Computed values

monoclinic HgCa2O2I2 (C2/m, #12) | MGGAC | reciprocal of the direction-averaged inverse hole effective mass: 0.940 m0
HfMo7 (P4/mmm) | MACE-MPA-0 (machine-learned potential) | GH: 105.5 GPa | Young's modulus (Voigt–Reuss–Hill average): 282.4 GPa | C11: 426.5 GPa | C12: 260.9 GPa | C13: 189.2 GPa | C33: 481.8 GPa
half-Heusler HfPtPb (F-43m) | AM05 | reciprocal of the direction-averaged inverse hole effective mass: 0.301 m0 | GH: 59.31 GPa | Young's modulus (Voigt–Reuss–Hill average): 156.2 GPa | C11: 212.1 GPa | C12: 106.8 GPa
orthorhombic CrZn2S4 (Ama2, #40) | rev-vdW-DF2 | DOS within ~0.4 eV of EF: 0.359 states/eV per atom | electron spin polarization in an energy window around EF: 89.45 % | maximum site-projected spin moment: 2.034 μB | total-energy difference E − E(ordered I-42m): 108.9 meV/atom